Nb3W5 [C2] / r2SCAN / electron-phonon resistivity at 300 K: 4.9 uOhm cm
SrPdAg4 [P-6m2] / PBEsol / electron-phonon resistivity at 300 K: 6.6 uOhm cm
V2AuC [R-3m] / PBEsol / electron-phonon resistivity at 300 K: 14.0 uOhm cm
Hf2ZnNi3Al2 [P-4m2] / PBEsol / electron-phonon resistivity at 300 K: 43.0 uOhm cm
TiTa3V2N6 [R32], on the lattice of TiTa3Nb2N6 / r2SCAN / electron-phonon resistivity at 300 K: 75.6 uOhm cm
Ta3AsP2 [P-6m2] / r2SCAN (remark: doubtful) / electron-phonon resistivity at 300 K: 22.6 uOhm cm
Mg6Al2N [Fm-3m] / r2SCAN / electron-phonon resistivity at 300 K: 13.3 uOhm cm
BaLaCd2Zn2 [P-3m1] / r2SCAN / electron-phonon resistivity at 300 K: 101.7 uOhm cm
Nb4InSiC2 [P-6m2], on the lattice of Nb4InGaC2 / PBEsol / electron-phonon resistivity at 300 K: 29.7 uOhm cm
rocksalt TaC [Fm-3m], +4.5% uniaxial strain along [110] / r2SCAN (remark: doubtful) / electron-phonon resistivity at 300 K: 25.2 uOhm cm [experiment: unstrained TaC (NaCl type, Fm-3m): resistivity 30 μΩ cm]
IrO2 [P42/mnm], -3% uniaxial strain along [001] / PBEsol / electron-phonon resistivity at 300 K: 8.4 uOhm cm [experiment: unstrained IrO2 (rutile, P42/mnm): resistivity 49 μΩ cm (300 K)]
ZrIn2Ga [I4/mmm] / r2SCAN / electron-phonon resistivity at 300 K: 11.4 uOhm cm
Mo3Ni [Pm-3n] / r2SCAN / electron-phonon resistivity at 300 K: 57.2 uOhm cm
IrNiCuAl [F-43m] / PBEsol / electron-phonon resistivity at 300 K: 7.7 uOhm cm
Hf2TiAl [P4/mmm] / r2SCAN / electron-phonon resistivity at 300 K: 45.4 uOhm cm
Rh3Al5 [P-6m2] / r2SCAN / electron-phonon resistivity at 300 K: 12.4 uOhm cm